Computed values

We ran BLYP on rhombohedral PbSi$_{7}$C$_{3}$Ge$_{5}$ in #160 and found that its near-Fermi-level density of states (DOS, window half-width ≈ 0.4 eV) is 0.087 states/eV per atom. We ran r2SCAN+D3(BJ) on trigonal TiWS$_{3}$Se in #156 and found that its near-Fermi-level density of states (DOS, window half-width ≈ 0.4 eV) is 0.257 states/eV per atom, its modulus of rigidity (Hill average) is 31.42 GPa, its E$_{VRH}$ is 78.84 GPa, its C$_{11}$ is 195.5 GPa, its C$_{12}$ is 55.68 GPa and its C$_{13}$ is 9.75 GPa. We ran TPSS on monoclinic Ti$_{2}$NbSnS$_{8}$ in #10 (at the lattice parameters of Hf$_{2}$NbSnS$_{8}$) and found that its near-Fermi-level density of states (DOS, window half-width ≈ 0.4 eV) is 0.363 states/eV per atom. When orthorhombic ordered NbMo$_{0.5}$W$_{0.5}$S$_{4}$ in #25 is calculated with r2SCAN-L, the near-Fermi-level density of states (DOS, window half-width ≈ 0.4 eV) is 0.498 states/eV per atom. We ran AM05 on hexagonal Nb$_{3}$Cr in #194 and found that its near-Fermi-level density of states (DOS, window half-width ≈ 0.4 eV) is 0.896 states/eV per atom. When tetragonal MgPt$_{2}$Ni in #123 (NM calculation) is calculated with hybrid DFT (HSE06), the near-Fermi-level density of states (DOS, window half-width ≈ 0.4 eV) is 0.697 states/eV per atom. When orthorhombic MoNbS$_{4}$ in #38 is calculated with DFT (r2SCAN), the near-Fermi-level density of states (DOS, window half-width ≈ 0.4 eV) is 0.368 states/eV per atom. When monoclinic Nb$_{2}$Mo$_{3}$Se$_{10}$ in #8 ((001)-plane biaxial strain: -2.4%) is calculated with rVV10, the near-Fermi-level density of states (DOS, window half-width ≈ 0.4 eV) is 0.342 states/eV per atom, the E$_{strain}$ is 9.556 meV/atom and the average in-plane stress (tensile positive) is -3.126 GPa. We ran BEEF-vdW on triclinic C$_{12}$H$_{12}$I$_{4}$CuN$_{2}$ in #2 (remark: doubtful: a missing or small moment may come from starting with too little spin, or none) and found that its near-Fermi-level density of states (DOS, window half-width ≈ 0.4 eV) is 0.148 states/eV per atom. We ran hybrid DFT (HSE06) on rhombohedral La$_{3}$PtPd$_{8}$ in #166 and found that its near-Fermi-level density of states (DOS, window half-width ≈ 0.4 eV) is 0.351 states/eV per atom. We ran DFT (r2SCAN) on Cr3Mo3Si2 in R-3 (at 5 GPa) and found that its near-Fermi-level density of states (DOS, window half-width ≈ 0.4 eV) is 0.576 states/eV per atom. When tetragonal V$_{2}$MnPd$_{9}$ in #123 (at the lattice parameters of Nb$_{2}$MnPd$_{9}$) is calculated with hybrid DFT (HSE06), the near-Fermi-level density of states (DOS, window half-width ≈ 0.4 eV) is 0.580 states/eV per atom, the spin polarisation of the electronic states near the Fermi level is 1.55 % and the maximum spin magnetic moment on a single atom is 4.553 μB.